Simulation summary

compound  space group  case  functional  ∫(ρ↑ − ρ↓) dV over the atom's Voronoi cell [electrons]  s-orbital spin population in the atom's PAW sphere [electrons]  N<sub>p</sub>↑ − N<sub>p</sub>↓ in the atom's PAW sphere [electrons]  atomic d spin population ρ<sub>d</sub> (PAW sphere) [electrons]
diamond cubic Si  Fd-3m  C on Si's site next to interstitial Co, charge 0, spin 1/2, about C2v symmetry, nucleus: Co with 9 Si at 2.34 to 2.66 Å, part of the defect and with the most spin  hybrid DFT (HSE06)  1.136  0.001  -0.004  1.156